{"formula": "NiZn2Cu4", "sg": "R3m", "xc": "PET-OMat-S (machine-learned potential)", "formation energy [eV/atom]": -0.01}
{"formula": "trigonal PtNi₈CuSn₂", "sg": "P3m1", "xc": "GGA-PBEsol", "formation energy [eV/atom]": -0.06}
{"formula": "Al4Pb", "sg": "P-3m1", "xc": "HSE", "remark": "doubtful: it includes the strain energy of another functional's geometry", "formation energy [eV/atom]": 0.22}
{"formula": "monoclinic Ca₄Ni₄Al", "sg": "C2/m", "xc": "r2SCAN+rVV10", "formation energy [eV/atom]": -0.18}
{"formula": "tetragonal strontium aluminum tantalate", "sg": "P4/mmm", "case": "initially P4/mmm, polymorph 2", "xc": "LDA", "remark": "doubtful: it includes the strain energy of another functional's geometry", "formation energy [eV/atom]": -3.46}
{"formula": "Li3AcBi2", "sg": "P-3m1", "xc": "r²SCAN", "formation energy [eV/atom]": -0.90}
{"formula": "Au3Bi", "sg": "I4/mmm", "xc": "r²SCAN", "formation energy [eV/atom]": 0.12}
{"formula": "monoclinic Mg₃Al₂P₄", "sg": "C2/c", "xc": "r²SCAN", "formation energy [eV/atom]": -0.71}
{"formula": "tetragonal Ba₂PrRuO₆", "sg": "P4/mmm", "xc": "GGA-PBEsol", "formation energy [eV/atom]": -2.53}
{"formula": "orthorhombic AuS₂Cl", "sg": "C222₁", "xc": "LDA", "remark": "doubtful: it relaxed to a cell whose proportions differ from the given one's by over 8%", "formation energy [eV/atom]": -0.31}
{"formula": "triclinic InSeO₃H", "sg": "P1̄", "xc": "optB86b-vdW", "remark": "doubtful: it includes the strain energy of another functional's geometry", "formation energy [eV/atom]": -0.86}
{"formula": "cubic Zr₄Ni₅Pt₃Sn₄", "sg": "P4̄3m", "xc": "GGA-PBEsol", "formation energy [eV/atom]": -0.62}
{"formula": "CaRuC", "sg": "P4/nmm", "xc": "HSE", "remark": "doubtful: it includes the strain energy of another functional's geometry", "formation energy [eV/atom]": 0.04}
{"formula": "rhombohedral CsAsCl₆", "sg": "R3̄m", "xc": "PET-MAD-S 1.6 (machine-learned potential)", "formation energy [eV/atom]": -1.08}
{"formula": "Mn2Se3", "sg": "R-3", "xc": "HSE", "remark": "doubtful: it includes the strain energy of another functional's geometry", "formation energy [eV/atom]": -0.41}
{"formula": "tetragonal AuAlTiSe₄", "sg": "I4̄", "xc": "r²SCAN", "formation energy [eV/atom]": -0.79}